First-principles data

Task: estimate the hybrid DFT (HSE06) result for La6PtSe3S2 (#2).
Answer: mean density of states in a window of roughly ±0.4 eV centred on E_F 0.453 states/eV per atom

Task: estimate the r2SCAN+D3(BJ)-ATM result for P substituting for N (next to 3 Sc and 3 Ti) in Sc2Ti2N3 (P-1) (1 in 15).
Answer: mean density of states in a window of roughly ±0.4 eV centred on E_F 0.396 states/eV per atom

Q: What does DFT (r2SCAN) give for a neutral Ni-site vacancy (7-fold site) in intermetallic SrCaNi4Sn2 (#187) (32-atom cell)?
A: The mean density of states in a window of roughly ±0.4 eV centred on E_F is 0.619 states/eV per atom.

Q: What does DFT (PBEsol) give for NpAsSe (P4/nmm)?
A: The mean density of states in a window of roughly ±0.4 eV centred on E_F is 1.929 states/eV per atom, the spin polarization P close to the Fermi level is 88.89 % and the maximum site-projected spin moment is 3.333 μB.

Q: What does DFT (PBEsol) give for substitutional Cr on the Mn site in intermetallic MnFe4Co3 (#166) (1 in 4)?
A: The mean density of states in a window of roughly ±0.4 eV centred on E_F is 0.812 states/eV per atom, the spin polarization P close to the Fermi level is 5.29 %, the total spin magnetic moment of the cell is 68.66 μB and the maximum site-projected spin moment is 2.869 μB.

Task: estimate the DFT (PBEsol) result for Ga substituting for B (3-fold site) in Ru2B3 (P63/mmc) (4.17% Ga).
Answer: mean density of states in a window of roughly ±0.4 eV centred on E_F 0.224 states/eV per atom

Task: estimate the HSE12s result for PtNi5Al6 (Pmmm).
Answer: mean density of states in a window of roughly ±0.4 eV centred on E_F 0.285 states/eV per atom

Q: What does DFT (PBEsol) give for a neutral Co-on-Ni antisite (site 4 of 7) in CoPdNi10 (Imm2) (36-atom cell)?
A: The mean density of states in a window of roughly ±0.4 eV centred on E_F is 1.471 states/eV per atom, the spin polarization P close to the Fermi level is -68.92 %, the total spin magnetic moment of the cell is 26.43 μB and the maximum site-projected spin moment is 1.813 μB.

Task: estimate the DFT (PBEsol) result for a neutral Y vacancy in Y3IrAl3SnGe (P3) (27-atom cell).
Answer: mean density of states in a window of roughly ±0.4 eV centred on E_F 0.301 states/eV per atom

Q: What does HISS give for substitutional Sn on the Nb site (site 2 of 4) in intermetallic Nb6WIr (#38) (8.33% Sn)?
A: The mean density of states in a window of roughly ±0.4 eV centred on E_F is 0.444 states/eV per atom.

Task: estimate the DFT-LDA result for intermetallic Y3PdIn5 (#157).
Answer: mean density of states in a window of roughly ±0.4 eV centred on E_F 0.376 states/eV per atom

Task: estimate the r2SCAN+SOC result for substitutional Pb on the Mg site (12-fold site) in anticotunnite Mg2Si (1 in 16).
Answer: mean density of states in a window of roughly ±0.4 eV centred on E_F 0.198 states/eV per atom

Task: estimate the DFT (PBEsol) result for scandium cobalt ruthenium carbide (Sc4Co3RuC8) (#121).
Answer: mean density of states in a window of roughly ±0.4 eV centred on E_F 0.348 states/eV per atom, highest zone-center phonon frequency of the computed cell 1195 cm⁻¹ and mixing enthalpy with respect to P4/nmm ScRuC2 and P4/nmm ScCoC2 4.883 meV per atom

Q: What does DFT (r2SCAN) give for Cu substituting for Mn in MnFeSi2 (Fm-3m) (1 in 8)?
A: The mean density of states in a window of roughly ±0.4 eV centred on E_F is 0.555 states/eV per atom.

Q: What does hybrid DFT (HSE06) give for substitutional Mn on the Ni site in β-NiAl (1 in 16)?
A: The mean density of states in a window of roughly ±0.4 eV centred on E_F is 0.351 states/eV per atom.

Q: What does BLYP give for a neutral Bi-site vacancy (site 2 of 3) in intermetallic Cs4TlBi3 (#25) (32-atom cell)?
A: The mean density of states in a window of roughly ±0.4 eV centred on E_F is 0.524 states/eV per atom.